Within r²SCAN, CrAsSe [P2_13, No. 198] is found to have a root-mean-square displacement of Cr along one axis at 298 K of 0.071 Å, a root-mean-square displacement of As along one axis at 298 K of 0.074 Å and a root-mean-square displacement of Se along one axis at 298 K of 0.073 Å. Within r²SCAN+U, ScCrTeO6 [P-31c, No. 163] is found to have a root-mean-square displacement of Sc along one axis at 298 K of 0.064 Å, a root-mean-square displacement of Cr along one axis at 298 K of 0.056 Å, a root-mean-square displacement of Te along one axis at 298 K of 0.050 Å and a root-mean-square displacement of O along one axis at 298 K of 0.069 Å. Within r²SCAN, Cu2(PO4)F [C2/c, No. 15] is found to have a root-mean-square displacement of Cu along one axis at 298 K of 0.096 Å, a root-mean-square displacement of P along one axis at 298 K of 0.064 Å, a root-mean-square displacement of O along one axis at 298 K of 0.089 Å and a root-mean-square displacement of F along one axis at 298 K of 0.111 Å. Ba3SnP3 [P2_1/c, No. 14] was studied in r²SCAN+rVV10, where its root-mean-square displacement of Ba along one axis at 298 K equals 0.123 Å, its root-mean-square displacement of Sn along one axis at 298 K equals 0.094 Å and its root-mean-square displacement of P along one axis at 298 K equals 0.115 Å. Hf2ZrGeO8 [I-42m] was studied in r²SCAN, where its root-mean-square displacement of Hf along one axis at 298 K equals 0.067 Å, its root-mean-square displacement of Zr along one axis at 298 K equals 0.063 Å, its root-mean-square displacement of Ge along one axis at 298 K equals 0.063 Å and its root-mean-square displacement of O along one axis at 298 K equals 0.081 Å. Mg2BN2Cl [Pbca, No. 61] was studied in r²SCAN, where its root-mean-square displacement of Mg along one axis at 298 K equals 0.107 Å, its root-mean-square displacement of B along one axis at 298 K equals 0.087 Å, its root-mean-square displacement of N along one axis at 298 K equals 0.089 Å and its root-mean-square displacement of Cl along one axis at 298 K equals 0.114 Å. Within r²SCAN, CoCr2Se4 [C2/m, No. 12] is found to have a root-mean-square displacement of Co along one axis at 298 K of 0.106 Å, a root-mean-square displacement of Cr along one axis at 298 K of 0.081 Å and a root-mean-square displacement of Se along one axis at 298 K of 0.081 Å. Within r²SCAN, Lu2O3 [Ia-3] is found to have a root-mean-square displacement of Lu along one axis at 298 K of 0.060 Å and a root-mean-square displacement of O along one axis at 298 K of 0.072 Å. Within r²SCAN+rVV10, C8H16Ba2O14 [P-1] is found to have a root-mean-square displacement of Ba along one axis at 298 K of 0.117 Å, a root-mean-square displacement of H along one axis at 298 K of 0.191 Å, a root-mean-square displacement of C along one axis at 298 K of 0.118 Å and a root-mean-square displacement of O along one axis at 298 K of 0.156 Å. Within r²SCAN, CsB3O5 [P2_12_12_1, No. 19] is found to have a root-mean-square displacement of Cs along one axis at 298 K of 0.157 Å, a root-mean-square displacement of B along one axis at 298 K of 0.106 Å and a root-mean-square displacement of O along one axis at 298 K of 0.122 Å. Within r²SCAN, GaAl3P4 [P-43m, No. 215] is found to have a root-mean-square displacement of Ga along one axis at 298 K of 0.084 Å, a root-mean-square displacement of Al along one axis at 298 K of 0.083 Å and a root-mean-square displacement of P along one axis at 298 K of 0.078 Å. BaCa2Si3O9 [P-1] was studied in r²SCAN, where its root-mean-square displacement of Ba along one axis at 298 K equals 0.092 Å, its root-mean-square displacement of Ca along one axis at 298 K equals 0.089 Å, its root-mean-square displacement of Si along one axis at 298 K equals 0.073 Å and its root-mean-square displacement of O along one axis at 298 K equals 0.092 Å. LaSbO4 [C2/c, No. 15] was studied in r²SCAN, where its root-mean-square displacement of La along one axis at 298 K equals 0.068 Å, its root-mean-square displacement of Sb along one axis at 298 K equals 0.059 Å and its root-mean-square displacement of O along one axis at 298 K equals 0.081 Å. Within r²SCAN, Cu2GeSeS2 [Imm2, No. 44] is found to have a root-mean-square displacement of Cu along one axis at 298 K of 0.124 Å, a root-mean-square displacement of Ge along one axis at 298 K of 0.089 Å, a root-mean-square displacement of Se along one axis at 298 K of 0.091 Å and a root-mean-square displacement of S along one axis at 298 K of 0.094 Å. Within r²SCAN+U, Ba2YFeO6 [Fm-3m, No. 225] is found to have a root-mean-square displacement of Ba along one axis at 298 K of 0.076 Å, a root-mean-square displacement of Y along one axis at 298 K of 0.060 Å, a root-mean-square displacement of Fe along one axis at 298 K of 0.053 Å and a root-mean-square displacement of O along one axis at 298 K of 0.084 Å. LTT Nd2NiO4 was studied in r²SCAN+U, where its root-mean-square displacement of Nd along one axis at 298 K equals 0.072 Å, its root-mean-square displacement of Ni along one axis at 298 K equals 0.069 Å and its root-mean-square displacement of O along one axis at 298 K equals 0.090 Å. MgCdGe2As4 [I-4, No. 82] was studied in r²SCAN+rVV10, where its root-mean-square displacement of Mg along one axis at 298 K equals 0.121 Å, its root-mean-square displacement of Cd along one axis at 298 K equals 0.127 Å, its root-mean-square displacement of Ge along one axis at 298 K equals 0.097 Å and its root-mean-square displacement of As along one axis at 298 K equals 0.102 Å. RuTa2O7F [Cmmm, No. 65] was studied in r²SCAN, where its root-mean-square displacement of Ru along one axis at 298 K equals 0.054 Å, its root-mean-square displacement of Ta along one axis at 298 K equals 0.052 Å, its root-mean-square displacement of O along one axis at 298 K equals 0.082 Å and its root-mean-square displacement of F along one axis at 298 K equals 0.094 Å. Cs3CdBr5 [I4/mcm, No. 140] was studied in r²SCAN+rVV10, where its root-mean-square displacement of Cs along one axis at 298 K equals 0.182 Å, its root-mean-square displacement of Cd along one axis at 298 K equals 0.173 Å and its root-mean-square displacement of Br along one axis at 298 K equals 0.198 Å. Within r²SCAN+rVV10, Mn2PtS6 [C2/m, No. 12] is found to have a root-mean-square displacement of Mn along one axis at 298 K of 0.085 Å, a root-mean-square displacement of Pt along one axis at 298 K of 0.075 Å and a root-mean-square displacement of S along one axis at 298 K of 0.088 Å. Within r²SCAN, YScOSe2 [P4/nmm] is found to have a root-mean-square displacement of Y along one axis at 298 K of 0.089 Å, a root-mean-square displacement of Sc along one axis at 298 K of 0.095 Å, a root-mean-square displacement of O along one axis at 298 K of 0.090 Å and a root-mean-square displacement of Se along one axis at 298 K of 0.101 Å. Ba4LaRu3O12 [C2/m, No. 12] was studied in r²SCAN, where its root-mean-square displacement of Ba along one axis at 298 K equals 0.104 Å, its root-mean-square displacement of La along one axis at 298 K equals 0.073 Å, its root-mean-square displacement of Ru along one axis at 298 K equals 0.069 Å and its root-mean-square displacement of O along one axis at 298 K equals 0.111 Å. BaCoP2O7 [P-1, No. 2] was studied in r²SCAN+U, where its root-mean-square displacement of Ba along one axis at 298 K equals 0.095 Å, its root-mean-square displacement of Co along one axis at 298 K equals 0.094 Å, its root-mean-square displacement of P along one axis at 298 K equals 0.082 Å and its root-mean-square displacement of O along one axis at 298 K equals 0.105 Å. breyite (CaSiO3) was studied in r²SCAN, where its root-mean-square displacement of Ca along one axis at 298 K equals 0.088 Å, its root-mean-square displacement of Si along one axis at 298 K equals 0.073 Å and its root-mean-square displacement of O along one axis at 298 K equals 0.090 Å.